| Compound | Symmetry | Case | Theory | Remark | Result |
|---|---|---|---|---|---|
| Ir5Co3Al8 | Amm2 | +1% biaxial strain in the (100) plane | SevenNet-0 (machine-learned potential) | - | total energy per atom referenced to zero strain 1.162 meV atom⁻¹; mean in-plane normal stress in the tension-positive convention 1.472 GPa |
| Al3Ta3N8 | P-6, No. 174 | - | LDA | - | mean atomic volume 13.5 A^3/atom |
| AgAl3 | Cmmm, No. 65 | under uniaxial strain of +1.6% in the [010] direction | EAM (force field) | - | total energy per atom referenced to zero strain 0.706 meV atom⁻¹; uniaxial stress (tension positive) 0.815 GPa |
| CdGeN2 | R3m | at 12 GPa | PBEsol | - | unit cell dimension a 3.187 Å; lattice constant c 16.99 Å; density 7.105 g/cc; average distance from each atom to its closest neighbor 1.893 Å |
| Ti2GeSi3 | P2/c | +3% biaxial strain in the (001) plane, other dimensions held | PBE | - | calculated energy band gap 0.00 eV |
| KLiH2O2 | Pm | -3% biaxial strain in the (100) plane | GW (G0W0 from PBE) | - | calculated energy band gap 5.74 eV |
| Cr3C2N | P-62m, No. 189 | -0.8% isotropic strain within the (0001) plane | PBE | doubtful | unit cell dimension a 4.641 Å; lattice constant c 2.603 Å; density 6.635 g/cc; average distance from each atom to its closest neighbor 2.018 Å; minimum distance from Cr to its nearest neighbors 2.014 Å; maximum distance from Cr to its first-shell neighbors 2.025 Å |
| RbAgGeF6 | P3m1, No. 156 | under uniaxial strain of +0.8% in the [0001] direction | HSE06@PBE | - | calculated direct band gap 5.082 eV |
| SrCu2O2 | I4_1/amd, No. 141 | +3% biaxial strain parallel to (001), zero out-of-plane strain | PBE | doubtful | total energy per atom referenced to zero strain 8.311 meV atom⁻¹ |
| Nb2Zr3N5 | R-3m | on the lattice of Hf2Zr3N5 | PBE | - | density of states N(E) averaged over approximately E_F ± 0.2 eV 0.409 states/eV per atom |
| Ge7C | Amm2, No. 38 | - | PBE+SOC | - | mean atomic volume 21.3 A^3/atom |
| FeCo3 | P4/mmm, No. 123 | +2% isotropic strain within the (001) plane | PBEsol | - | unit cell dimension a 2.508 Å; lattice constant c 6.843 Å; density 8.973 g/cc; average distance from each atom to its closest neighbor 2.449 Å; minimum distance from Co to its nearest neighbors 2.434 Å; maximum distance from Co to its first-shell neighbors 2.508 Å |